## Fe2GaAl (P4/mmm)
r²SCAN results
cell volume per atom: 12.8 Å3/atom

## Tl2HgNpCl6 (R3)
r2SCAN+rVV10 results
cell volume per atom: 35.2 Å3/atom

## Na2MnOsO6 (I4/m)
r2SCAN+U results
cell volume per atom: 10.9 Å3/atom

## La6Pt2Sn (Immm)
r²SCAN results
cell volume per atom: 31.6 Å3/atom

## BiZnF5 (C2/c)
r²SCAN results
cell volume per atom: 15.4 Å3/atom

## Sc8Fe2Ga (C2/m)
r²SCAN results
cell volume per atom: 21.2 Å3/atom

## In6Ga5 (C2/m)
r²SCAN results
cell volume per atom: 23.2 Å3/atom

## FeNi6Al3 (P21/m)
r²SCAN results
cell volume per atom: 11.4 Å3/atom

## Sc2SbSe (Pmma)
r²SCAN results
cell volume per atom: 23.6 Å3/atom

## Mg6Rh2Pd (P-3m1)
r²SCAN results
cell volume per atom: 16.7 Å3/atom

## NbCoRhGa (F-43m)
r²SCAN results
cell volume per atom: 14.2 Å3/atom

## LaCuAsF (P4/nmm)
r²SCAN results
cell volume per atom: 17.4 Å3/atom

## SrScAu (P4/nmm)
r²SCAN results
cell volume per atom: 28.6 Å3/atom

## Co2ZnAl (Fm-3m)
r²SCAN results
cell volume per atom: 11.5 Å3/atom

## Y2Sc3Sn2 (C2/m)
r²SCAN results
cell volume per atom: 26.8 Å3/atom

## Ba2ZnFeO6 (Fm-3m)
r2SCAN+U results
cell volume per atom: 12.7 Å3/atom